Computed values

Formula, Symmetry, System, Method, Result
2H β-GaSe, -, uniaxial strain ε = -1% along [0001], TASK, median of the optical transition energies 5.983 eV
orthorhombic BiPO4, Cmcm, -, GGA-PBEsol, median of the optical transition energies 7.156 eV
LaAlO3, Pm-3m, on the lattice of LaGaO3, GGA-PBEsol, median of the optical transition energies 8.015 eV
KBaHgSb, F-43m, -, TASK, median of the optical transition energies 2.803 eV
monoclinic Pb2SnZnSe4, Pm, -, r²SCAN, median of the optical transition energies 4.077 eV
monoclinic W2AlInO8, Cm, -, GGA-PBEsol, median of the optical transition energies 5.373 eV
Li5AgO4, C2/m, -, r²SCAN, median of the optical transition energies 4.375 eV
tetragonal CsCuC2, P4/mmm, -, HSE06+BSE, median of the optical transition energies 4.152 eV
monoclinic Pb6S2SeTe3, C2/m, (001)-plane biaxial strain: +0.75%, GGA-PBEsol, median of the optical transition energies 2.149 eV; ΔE vs. the undeformed cell 0.695 meV/atom; mean in-plane stress σ∥ (positive = tensile) 0.510 GPa
CaHfPb2O6, F-43m, -, GGA-PBEsol, median of the optical transition energies 5.955 eV
MoO3-II, P21/m, -, rev-vdW-DF2, median of the optical transition energies 5.191 eV
Hf2ZrSiO8, P-42m, -, mBEEF, median of the optical transition energies 9.702 eV
InWN3, Pmc21, on the lattice of YWN3, RS-DDH, median of the optical transition energies 4.300 eV
trigonal AlAsSiS, P3m1, (0001)-plane biaxial strain: -1%, HSE06+BSE, median of the optical transition energies 4.851 eV
orthorhombic CsPbBr3, Pnma, -0.8% uniaxial strain along [010], GGA-PBEsol, median of the optical transition energies 5.724 eV; ΔE vs. the undeformed cell 0.149 meV/atom; applied uniaxial stress (σ > 0 for tension) -0.153 GPa
orthorhombic Mg2C3, Pnnm, P = 3 GPa, r²SCAN, median of the optical transition energies 5.166 eV
double perovskite Sr2AlTaO6, Fm-3m, -, TASK, median of the optical transition energies 11.20 eV
monoclinic In2GaPAs2, Pm, -, r²SCAN-L, median of the optical transition energies 3.711 eV
orthorhombic SrBF5, Pmn21, -, GGA-PBEsol, median of the optical transition energies 16.45 eV
tetragonal NaLiRaSnSe4, I-4, -, HSE06+BSE, median of the optical transition energies 5.368 eV
rhombohedral CdSnO3, R-3c, (0001)-plane biaxial strain: +2%, LAK, median of the optical transition energies 8.617 eV
cubic KNbO3, Pm-3m, uniaxial strain ε = +1% along [001], AK13, median of the optical transition energies 5.188 eV
T-YNbO4, -, (001)-plane biaxial strain: -1%, r²SCAN, median of the optical transition energies 8.658 eV; ΔE vs. the undeformed cell 2.998 meV/atom; mean in-plane stress σ∥ (positive = tensile) -3.606 GPa
wurtzite-stannite Cu2ZnSiSe4, -, -, GGA-PBEsol, median of the optical transition energies 4.244 eV
trigonal Sn3HfS3Se5, P3m1, (0001)-plane biaxial strain: +2%, HLE17, median of the optical transition energies 4.424 eV
Ca2Li2STeF2, P4mm, -, rev-vdW-DF2, median of the optical transition energies 5.748 eV; harmonic mean of the directional hole effective masses 0.589 m_e
AgAlGeS4, C2, -, PBE0, median of the optical transition energies 8.023 eV
orthorhombic CuAsN2, Fdd2, I-4 site ordering, Hartree-Fock, median of the optical transition energies 16.73 eV
PbZn5S4Te2, R3, -, TASK, median of the optical transition energies 6.425 eV
tetragonal CsInSe, P4/nmm, -, r²SCAN, median of the optical transition energies 3.557 eV
Sc4P2SbAsO16, Immm, -, r²SCAN, median of the optical transition energies 9.294 eV
rhombohedral LuAlB2O6, R-3, -, r²SCAN, median of the optical transition energies 12.38 eV